r2SCAN+rVV10 shifted to the HSE06 gap run on Tl₄Nd₃TmS₈ (space group R-3m) (remark: 4f levels left out) finished: theoretical onset above band gap = 0.93 eV, onset of direct absorption at 10 per μm = 3.76 eV, direct absorption at 589 nm = 0.014 per μm, efficiency of an ideal solar cell 0.5 μm thick by direct absorption = 4.2 %
r2SCAN shifted to the HSE06 gap run on AgPtTeO₆ (space group C2/c) finished: theoretical onset above band gap = 0.09 eV, onset of direct absorption at 10 per μm = 1.43 eV, direct absorption at 589 nm = 46 per μm, efficiency of an ideal solar cell 0.5 μm thick by direct absorption = 30.8 %
r2SCAN+rVV10 shifted to the HSE06 gap run on C₉H₁₈Cl₂N₆OS (space group P-1) finished: theoretical onset above band gap = 0.07 eV, onset of direct absorption at 10 per μm = 3.45 eV, direct absorption at 589 nm = 0.00 per μm, efficiency of an ideal solar cell 0.5 μm thick by direct absorption = 1.5 %
r2SCAN+U shifted to the HSE06 gap run on Li4CoIrO6 (space group C2) finished: theoretical onset above band gap = 0.01 eV, onset of direct absorption at 10 per μm = 1.75 eV, direct absorption at 589 nm = 6.6 per μm, efficiency of an ideal solar cell 0.5 μm thick by direct absorption = 29.7 %